Computed values

| compound | symmetry | case | method | remark | result |
|---|---|---|---|---|---|
| the reaction ZrCpCl3* + H* → ZrCl3* + CpH* on Si-terminated ZrSi2(021) (axes c < a < b) | - | - | RPBE//rev-vdW-DF2 | this method puts whole depositions too far uphill | reaction energy (each species adsorbed separately) 0.36 eV |
| O interstitial near the amorphous Al2O3/bixbyite In2O3(001) interface | - | 0.0 Å into the amorphous Al2O3 from interface 2, bonded to 2 Al + 1 O at charge +2, bonded to 4 In at charge -2 | HSE06 | one site in one model; one charge is only metastable; its depth differs with its charge; this method missed its lab check | transition level above valence band of bixbyite In2O3 (0/-1) 3.16 eV; transition level below conduction band of bixbyite In2O3 (0/-1) -0.55 eV; transition level above valence band of amorphous Al2O3 (0/-1) 2.69 eV; transition level below conduction band of amorphous Al2O3 (0/-1) 2.75 eV |
| InAlP2 (space group P-4m2) with 12.5% of the Al atoms replaced by Si (1.4×10²¹ cm⁻³) | - | ordered alloy, periodic array of neutral dopants, at the undoped r2SCAN lattice, no spin-orbit coupling | r2SCAN | not checked against measurements | Fermi level above the conduction band edge (undoped host with as many electrons in rigid bands) 0.377 eV; density of states at the Fermi level (undoped host with as many electrons in rigid bands) 7.2e+21 per eV per cm³ |
| α-quartz GeO2 | P3121 | Al_{i}, in the lowest form on its migration path | PBEsol | not checked against measurements | relaxation volume (charge +1, Fermi level at the valence band top) 27.6 Å³; relaxation volume (charge +1, Fermi level at the conduction band bottom) 32.6 Å³ |
| H adatom on Rh(211) precovered with 10.3 B atoms per nm² | - | 1.07 nm² cell | r2SCAN+rVV10//rev-vdW-DF2 | the same calculation in rev-vdW-DF2 missed its lab check on clean surfaces; the slab's lower magnetic state isn't used | formation energy (against H2(g)) -0.83 eV; change in adsorption energy from the clean surface (positive if weaker) -0.15 eV |
| rutile SnO2 | P42/mnm | Mg_{Sn}, charge -1, 1 unpaired electron, no free-carrier scattering, 1e20 defects/cm³ | HSE06 (partly with r2SCAN force constants) + T-matrix and Boltzmann transport | the same calculation in r2SCAN missed its lab check on dopants that give free carriers; the defect's scattering is probably a little low; leaves out scattering by the defect's spin or reorientation; the change in the bonds probably reaches beyond the atoms calculated | mean phonon-defect scattering rate from the force-constant change alone (1.5 THz) 2.8 ns⁻¹; mean phonon-defect scattering rate from the force-constant change alone (2 THz) 12 ns⁻¹; mean phonon-defect scattering rate from the force-constant change alone (3 THz) 110 ns⁻¹; mean phonon-defect scattering rate from the force-constant change alone (4 THz) 92 ns⁻¹; mean phonon-defect scattering rate from the force-constant change alone (6 THz) 110 ns⁻¹; mean phonon-defect scattering rate from the force-constant change alone (8 THz) 110 ns⁻¹ |
| (101) surface of α-cristobalite SiO2 with a single-silanol density of 4.9 nm⁻² | - | C atom (in C12H21O5Ti; bonded to O and 3 C; one of 2 alike) of the adsorbed product of the step O-Ti(C5Me5)(OMe)2* + O3 → O-Ti(OMe)2(C5Me5O3)* (earlier: Ti(C5Me5)(OMe)3 binds at O-H and loses OMe as MeOH), coverage 0.61 per nm² | PBEsol ΔSCF on r2SCAN+rVV10 geometries | not checked against measurements; the product may have lower forms | core-level C 1s binding-energy shift (relative to C bonded to 3 C and Ti in gaseous Ti(C5Me5)(OMe)3) 2.24 eV |
| monoclinic ZrO2 | P21/c | Si_{Zr}-Ta_{Zr}, in its lowest form at each charge | DD-r2SCAN | its two charges lie on unlike sites or axes; not checked against measurements | transition level above valence band (+1/-1) 5.28 eV; pressure coefficient of the transition level's height above the valence band (+1/-1) 37 meV/GPa; pressure coefficient of the transition level's depth below the conduction band (+1/-1) -35 meV/GPa |
| Ta | Im-3m | randomly placed Ar atoms on Ta sites, 6.0 per 100 lattice sites | PBEsol | many defects may have changed form on relaxing | typical distance from Ar to the nearest Ar 3.34 Å; typical distance from Ar to the nearest Ta 2.59 Å; typical distance from Ta to the nearest Ta 2.77 Å |
| the reaction CHC(CF3)O* + O* → CC(CF3)O* + OH* on Ir(100) | - | - | rev-vdW-DF2 | - | C-H distance in the transition state (breaking bond) 1.41 Å; H-O distance in the transition state (forming bond) 1.19 Å; magnitude of the transition state's imaginary frequency (rigid slab) 1289 cm-1; net Bader charge on the adsorbate in the transition state -1.35 e; zero-point correction to the forward barrier -0.14 eV |
| aqueous-phase reaction of HF2⁻ with Si(OH)3-SiF3 (Si cluster model) that breaks the Si-Si bond | - | 3 further explicit waters, etchant at 1 mol/L, associative path | ωB97M-V/C-PCM//B3LYP-D4 | this method missed its lab check | Gibbs energy barrier at 25 °C (largest rise from the reactants or any minimum reached first) 22.9 kJ/mol; log10 of the Eyring rate per bond in s⁻¹ (25 °C, 1 mol/L of etchant) 8.8 |
| SnCuCa | Imm2 | r2SCAN structure, axes a < c < b | LAK + Boltzmann transport with a constant mean free path | the same calculation in r2SCAN missed its lab check; so anisotropic that a polycrystal's value can lie far from the mean | ordinary weak-field Hall coefficient at 295 K (negative if electron-like) (field along a) 4.25 ×10⁻¹⁰ m³/C; ordinary weak-field Hall coefficient at 295 K (negative if electron-like) (field along b) 6.02 ×10⁻¹⁰ m³/C; ordinary weak-field Hall coefficient at 295 K (negative if electron-like) (field along c) 3.73 ×10⁻¹⁰ m³/C; ordinary weak-field Hall coefficient at 295 K (negative if electron-like) (averaged over directions) 4.67 ×10⁻¹⁰ m³/C |
| Co | P63/mmc | under a constant hydrostatic tension of 2 GPa, in shear on (0001) along [1-100], other stresses relaxed, stress and strain counted from the hydrostatic state | RPBE | not checked against measurements | ideal shear strength (first peak of the true stress) 5.17 GPa; engineering shear strain at the peak stress 8.8 % |
| polar orthorhombic HfO2 | Pca21 | W_{Hf}, charge -3, spin 1/2, about C1 symmetry, nucleus: W with 5 O at 2.03 to 2.32 Å and 1 Hf at 2.92 Å, part of the defect and with the most spin | r2SCAN on HSE06 geometries | the electron may be partly the host's own | net spin on the atom (in its Voronoi cell) 0.814 electrons |
| TiSi2 | Fddd | randomly placed Ar atoms on Si sites, 2.9 per 100 lattice sites, or 4% of the Si sites | PBEsol | - | root-mean-square displacement of the atoms from their lattice sites 0.11 Å; largest principal strain against the perfect crystal at equal volume (in any cell, uncertain by up to 2 points) 0.2 % |
| AlTi2C | P63/mmc | Sn_{Al} | r2SCAN | not checked against measurements | solution energy (against bulk Sn and bulk Al) -0.57 eV |
| AlN(10-10) surface carrying 4.3 adsorbed chlorine atoms per nm², with no adsorbates beforehand | - | reaction 1/2 Cl2(g) → Cl(surface), 0.93 nm² cell | r2SCAN+rVV10 | not checked against measurements; a rebuilt layer, which a real surface needn't reach | mean reaction energy (from 2.2 per nm² up to this coverage) -2.14 eV |
| Si on Ga's site with added H near the interface of SiO2 on the polar faces of GaN | - | 3.3 Å into the GaN from interface 1, the Ga face, (0001), of GaN against SiO2 | HSE06 | one site in one model; its depth differs with its charge | net spin moment (charge state +1) 1 μB; largest Hirshfeld spin of one atom, on Ga (charge state +1) 0.48 μB |
| a-GaZnO (Ga:Zn = 1:1) | - | Zn atom (bonded to 4 O at 1.89 to 2.05 Å) (the lower in coupling of 2 such), defect-free, quenched sample 3 | r2SCAN | such values missed their lab check; a learned potential made the glass | quadrupole coupling C_Q of ⁶⁷Zn -23.2 MHz; field-gradient asymmetry η 0.82 |
| a-InGaZnO (In:Ga:Zn = 5:1:3) | - | O atom (bonded to 3 In; 2.27 Å from the defect) at interstitial H (charge -1; as H on metal; nearest metals Zn at 1.7 Å, In at 1.9 Å, In at 2.7 Å, In at 3.3 Å and Ga at 3.3 Å) | r2SCAN | not checked against measurements; a learned potential made the glass; usually not the lowest form at this charge; without the cell's charged background, about 0.2 eV higher per unit of positive charge; with the core hole its sign may differ | initial-state O 1s binding-energy shift (relative to its element's mean in the defect-free film) -0.77 eV; initial-state O 1s binding-energy shift (relative to the same atom without the defect) -0.37 eV |
| GaAs(110) surface carrying 26.6 adsorbed oxygen atoms per nm², with no adsorbates beforehand | - | reaction H2O(g) → O(surface) + H2(g), 1.35 nm² cell | rev-vdW-DF2//r2SCAN+rVV10 | r2SCAN+rVV10 missed its lab check on metals; a rebuilt layer, which a real surface needn't reach | mean reaction energy (from zero up to this coverage) 0.06 eV |
| adsorbate-free W(110) | - | surface W atom (bonded to 10 W, and to Cl and In of the adsorbate; 0.1 Å above the adsorbate-free surface's top heavy atom) beside reacted InCl3 (split into In (on W) and 3 × Cl (on W)), coverage 0.88 per nm² | r2SCAN on r2SCAN+rVV10 geometries | other products may be lower | Bader charge of W (ground state) 0.17 e; Bader charge of W (with the core hole, counting its charge) -0.41 e |
| monoclinic Ga2O3 | - | Au_{Ga}, octahedral Ga site, neutral, 1e20 defects/cm³ | PBEsol (partly with r2SCAN force constants) + T-matrix and Boltzmann transport | the same calculation in r2SCAN missed its lab check | mean phonon-defect scattering rate from the force-constant change alone (1.5 THz) 1.3 ns⁻¹; mean phonon-defect scattering rate from the force-constant change alone (2 THz) 5.1 ns⁻¹; mean phonon-defect scattering rate from the force-constant change alone (3 THz) 30 ns⁻¹; mean phonon-defect scattering rate from the force-constant change alone (4 THz) 51 ns⁻¹; mean phonon-defect scattering rate from the force-constant change alone (6 THz) 65 ns⁻¹ |
| adsorbate-free Cu(100) | - | S atom (in F3S, which has no bond to the surface; bonded to 3 F) of reacted SF6 (split into F3S (with no bond to the surface) and 3 × F (on Cu)), coverage 0.99 per nm² | RPBE ΔSCF on r2SCAN+rVV10 geometries | not checked against measurements; other products may be lower; a charge-transfer final state, so the main line may lie higher | core-level S 2p3/2 binding-energy shift (relative to S bonded to 6 F in gaseous SF6, after adding the adsorbate-free surface's work function) -6.85 eV |
| amorphous Si3N4 with 4.3 NH2 and 4.3 NH per nm² | - | etch step (*N)3SiF + HCl(g) → (*N)2SiClF + *NH (HCl breaking the Si-N back bond), at the Si that starts bonded to F at 1.60, N at 1.73, N at 1.76 and N at 1.78 Å, whose 1.73 Å bond breaks, 1.16 nm² cell | transition-state theory on r2SCAN+rVV10 | this method missed its lab check on barriers; a higher saddle may lie on the way; a lower path may exist; its edge-sharing tetrahedra may be unusually reactive; one patch of a glass that a learned potential made; one site of one small amorphous model; the surface is metastable, as it has a lower form | log10 of the rate of crossing the barrier in s⁻¹ (from the gas at 1 Torr, per free site, 250 °C) -4.3; log10 of the rate of crossing the barrier in s⁻¹ (from the gas at 1 Torr, per free site, 600 °C) -1.7 |
| a-InZnO (In:Zn = 5:1) | - | O atom (bonded to 3 In and 1 Zn; 2.31 Å from the defect) at interstitial H (charge -1; as H on metal; nearest metals In at 1.8 Å, In at 2.2 Å, In at 2.8 Å, In at 3.0 Å and In at 3.3 Å) | r2SCAN | such values missed their lab check; a learned potential made the glass; the structure isn't a minimum in HSE06; usually not the lowest form at this charge | quadrupole coupling C_Q of ¹⁷O 4.35 MHz; field-gradient asymmetry η 0.49 |
| the reaction SiCl4* → SiCl3* + Cl* on Co/Si-terminated CoSi(100) precovered with 3.4 CH2CHCH2 per nm² | - | 1.17 nm² cell | harmonic transition-state theory on RPBE//rev-vdW-DF2 | the layer rearranges into a higher form than its reference, and a lower one may exist; may be too fast, as any rise to the separated fragments isn't counted; the reactant is unbound in this method, so this means little | log10 of the forward rate constant in s⁻¹ (200 °C) -8.0; log10 of the forward rate constant in s⁻¹ (300 °C) -4.4; log10 of the forward rate constant in s⁻¹ (400 °C) -1.8 |
| a-InGaO (In:Ga = 1:1) | - | O atom (bonded to 2 In and 1 Ga at 1.83 to 2.17 Å), defect-free, quenched sample 6 | r2SCAN | such values missed their lab check; a learned potential made the glass | quadrupole coupling C_Q of ¹⁷O 5.14 MHz; field-gradient asymmetry η 0.49 |
| the reactant complex of the gas-phase abstraction TaH3Cp2 + O → TaH2Cp2 + OH | - | triplet | ωB97X-D3(BJ) | - | entropy at 298 K and 1 bar relative to the separated reactants -116.1 J/(mol K); Ta-O distance (additional bond between the two reactants) 2.09 Å; Ta-O Mayer bond order (additional bond between the two reactants) 0.83; total Hirshfeld charge on the first reactant's atoms 0.32 e; net spin population on the first reactant's atoms 1.07 |
| a-InGaZnO (In:Ga:Zn = 3:1:1) | - | In atom (bonded to 6 O; to 5 O without the defect; 3.31 Å from the defect) at an O vacancy with one H 3.4 Å away (charge -1; as H on metal; the missing O was bonded to 2 In, 1 Ga and 1 Zn; the metals nearest to the vacant site are In at 1.9 Å, In at 1.9 Å, In at 2.5 Å, Zn at 2.5 Å and Ga at 3.3 Å) | HSE06 on r2SCAN geometries | such values missed their lab check, which had only other elements; a learned potential made the glass; metals trap two of the electrons, and in HSE06 such forms are almost never as stable as charge +1 | quadrupole coupling C_Q of ¹¹⁵In -132 MHz |
| lone Ag adatom on TiN(111) with a complete NH adlayer where the next N atoms would sit | - | - | r2SCAN+rVV10 | an idealized termination | distance to the nearest H atom (at the easiest hop's saddle) 2.26 Å; height above the clean surface's outermost atom (at the easiest hop's saddle) 1.83 Å; Bader charge (at the easiest hop's saddle) -0.29 e; magnitude of its Hirshfeld spin moment (at the easiest hop's saddle) 0.00 μB |
| 3C-SiC | F-43m | B on Si's site next to C on Si's site, in its lowest form at each charge | HSE06 | not checked against measurements | lowest principal value of the elastic dipole (positive if it expands the crystal) (charge +1, Fermi level at the valence band top) -25.3 eV; middle principal value of the elastic dipole (positive if it expands the crystal) (charge +1, Fermi level at the valence band top) -22.1 eV; highest principal value of the elastic dipole (positive if it expands the crystal) (charge +1, Fermi level at the valence band top) -8.5 eV |